## ordered LaSbTe0.5S0.5 in P4/nmm, Br at the S position, site fraction 1/4
GGA-PBE results
remark: doubtful
ΔE_sub: 0.40 eV

## GdNiSi(100) slab in P4/nmm, 10.1 Å thick film
GGA-PBEsol results
⟨dNN⟩: 2.463 Å
slab thickness d between the centres of the outermost atoms: 8.140 Å
minimum nearest-neighbour distance: 2.266 Å

## LiCl in P63mc, (11-20) surface, 5.9 Å film
GGA-PBE results
⟨dNN⟩: 2.318 Å
slab thickness d between the centres of the outermost atoms: 3.994 Å
minimum nearest-neighbour distance: 2.293 Å

## Ge5Si in P3m1
GGA-PBEsol results
theoretical HOMO-LUMO gap: 0.000 eV

## α-bismuth iron oxide, neutral Bi-site vacancy, 40-atom supercell
r²SCAN results
mean outward relaxation of the nearest neighbours around the defect: 0.166 Å
maximum host-atom displacement: 0.360 Å

## WSSe, neutral W vacancy in a sheet, 36-atom cell
GGA-PBEsol results
remark: doubtful
electron affinity: 4.76 eV

## η2-AlCu in C2/m, neutral Cu-on-Al antisite (next to 5 Al and 6 Cu), 30-atom cell, Al-rich
PBEsol+D3(BJ) results
remark: doubtful: it includes the strain energy of another functional's geometry
formation energy: 1.05 eV

## AlIn5P6 in Pmm2
r²SCAN results
ΔEf: -0.43 eV atom⁻¹